Crystal & Space group & System & Method & Remark & Result \\
\hline
4H-SiC & P63mc & Ga on Si's site next to Si on C's site, 4H polytype, charge 0, spin 1/2, on the hexagonal site of Si and the quasi-cubic site of C, about Cs symmetry, nucleus: Si with 3 Si at 2.15 to 2.16 Å and 1 Ga at 2.29 Å, part of the defect and with the most spin & PBEsol on HSE06 geometries & a mean over unlike nuclei or directions & net spin on the atom (in its Voronoi cell) 0.301 electrons \\
adsorbate-free rutile-type TiO2(110) & - & ordered monolayer of the thiol C2H6S (R-SH → RS* + H*, R = ethyl, H* on a surface anion), 2.61 molecules per nm², 1 per cell & rev-vdW-DF2 & not checked against measurements; sensitive to the slab's thickness; protons moved, so the layer isn't quite the equation's product & reaction energy per molecule (from the uncoated surface and the gas, negative if favourable) -1.05 eV; reaction energy per area (from the uncoated surface and the gas, negative if favourable) -2.7 eV/nm² \\